formula & system & functional & remark & result \\
\hline
amorphous Si$_{3}$N$_{4}$ with 4.3×10¹⁴ cm⁻² NH$_{2}$ and 4.3×10¹⁴ cm⁻² NH & reaction N-H* + IiPr → N* and (IiPr·H)* (IiPr = 1,3-diisopropylimidazol-2-ylidene), 2.33 nm² cell & r2SCAN+rVV10 & its edge-sharing tetrahedra may be unusually reactive; one patch of a glass that a learned potential made; the slab has a lower form & length of the new H-C bond in the product 1.09 Å \\
amorphous TiO$_{2}$ with 4.1 OH per 100 Å² of surface & reaction O-H* + Mo(PhEt)2 → O-Mo(PhEt)(PhEt·H)* (Mo(PhEt)2 = bis(ethylbenzene)molybdenum), 1.46 nm² cell & r2SCAN+rVV10 & a structure isn't fully relaxed; one patch of a glass that a learned potential made & length of the new H-C bond in the product 1.09 Å; length of the new Mo-O bond in the product 2.07 Å \\
amorphous Al2O3 with 7.2 OH per nm² & reaction O-H* + Ru(chd)(CO)3 → O-Ru(CO)3(chd·H)* (Ru(chd)(CO)3 = tricarbonyl(1,3-cyclohexadiene)ruthenium), 1.11 nm² cell & r2SCAN+rVV10 & one patch of a glass that a learned potential made; the slab has a lower form & length of the new H-C bond in the product 1.08 Å; length of the new Ru-O bond in the product 2.17 Å \\
silicon (100) surface, 2×1 dimer reconstruction, with one hydrogen atom on each dimer atom & reaction Si-H* + Ru(chd)(CO)3 → Si-Ru(CO)3(chd·H)* (Ru(chd)(CO)3 = tricarbonyl(1,3-cyclohexadiene)ruthenium), 1.18 nm² cell & r2SCAN+rVV10 & - & length of the new H-C bond in the product 1.21 Å; length of the new Ru-Si bond in the product 2.56 Å \\